Task: estimate the HSE06 result for Zn2In2O5 (Cm).
Answer: calculated direct band gap 2.44 eV

Q: What does r2SCAN give for Sr3Ni2O5 (Immm)?
A: The density ρ is 5.65 g/cc and the energy of cohesion is 5.13 eV per atom.

Q: What does HSE06 give for In2SnSe (I-42d)?
A: The calculated direct band gap is 0.13 eV and the calculated band-gap energy (incl. SOC) is 0.00 eV.

Task: estimate the linear response in r2SCAN result for HoRhGe (Pnma).
Answer: electron-phonon coupling strength 0.394

Q: What does r2SCAN0, of the electrons alone, at long wavelengths give for La4Zn3O9 (Pnma)?
A: The birefringence is 0.064 and the refractive index n is 2.014.

Task: estimate the phonons alone in PBEsol, at 300 K result for BaRh5As3 (Cmcm).
Answer: electron mean free path at 300 K 3.7 nm

Q: What does HSE06 give for scheelite-type AgTcO4 (I41/a)?
A: The calculated energy gap is 2.8 eV.

Task: estimate the HSE06 result for Ba3P6O6N8 (P-3).
Answer: calculated energy gap 6.0 eV